Q: What does ωB97M-V//ωB97X-D3(BJ) give for the gas-phase dissociation GaMe(iPr)⁺ → Ga(iPr)⁺ + CH3 (remark: not checked against measurements)?
A: The D(0 K) is 2.70 eV.